When Ba2PdZn (space group R3m) is calculated with r²SCAN+rVV10, the E_f is -0.4 eV atom⁻¹.
When TeF4 (space group P212121) is calculated with HSE06+D3, the calculated smallest valence-to-conduction band separation at the same k-point is 5.74 eV, the D_calc is 4.33 g/cc and the decomposition energy (negative if stable) is -189 meV per atom. When it is measured, the density is 4.21 g/cm³ (orthorhombic, single crystal, from lattice constants, X-ray diffraction).
We ran DFT (r2SCAN) on Sr4SeS3 (space group C2/m) and found that its bulk elastic modulus is 50 GPa.
When the (100) surface of CaSb3 (space group P-1) is calculated with DFT (r2SCAN), the surface energy σ is 0.3 J/m2.
We ran r²SCAN+rVV10 on LaRhBi2 (space group P4/nmm) and found that its atomic volume is 26 Å^3/atom.
We ran r²SCAN+rVV10 on CdZn3S4 (space group P-43m) and found that its D_calc is 4.39 g/cc, its decomposition energy (negative if stable) is 17 meV per atom and its E_coh per atom is 3.24 eV atom⁻¹.
When rock-salt HoSe (space group Fm-3m) is calculated with DFT (PBEsol), the ρ(300 K) for 8 nm × 8 nm wire is 35.1 μΩ-cm.
We ran r²SCAN with independent particles and HSE06's gap, at 800 nm on LiNbO2 (space group P63/mmc) (gap: HSE06, wavelength: 800, thickness: 500) and found that its index of refraction at λ = 800 nm (if hν is below the direct bandgap) is 2.913 and its Δn at 800 nm (for hν < direct Eg) is 1.110.
When NiCoV4O12 (space group C2) is calculated with r²SCAN+U, with HSE06's ε∞, the maximum thickness-extensional electromechanical coupling k_t² is 0.1 %, the largest g33 over all crystal orientations is 10.4 mV m/N, the largest ratio of the squared effective piezoelectric coefficient e31,f to the absolute permittivity is 0.1 GPa and the maximum thickness-shear electromechanical coupling coefficient k² is 0.1 %.
We ran DFT (r2SCAN) on a (111)-oriented Nb4ZnSi surface (space group P4/mcc) and found that its surface energy σ is 2.5 J/m2.
We ran r²SCAN+U on AgMn(PO4)2 (space group P21/c) and found that its atomic volume is 12 Å^3/atom.
When a (110)-oriented CaZnAl3 surface (space group I4mm) is calculated with DFT (r2SCAN), the surface energy σ is 1.1 J/m2.
We ran DFT (r2SCAN) on a (110)-oriented B2 ScAu surface and found that its surface energy σ is 1.2 J/m2.
We ran r²SCAN+U on langasite-type Sr3Fe3TaSi2O14 and found that its E_f is -2.8 eV atom⁻¹.
When a (0001)-oriented NaSbTeO6 surface (space group P-31c) is calculated with DFT (r2SCAN), the ionization energy is 6.9 eV.
When the (010) surface of SiSeS (space group Ima2) is calculated with r²SCAN+rVV10, the surface energy σ is 0.1 J/m2.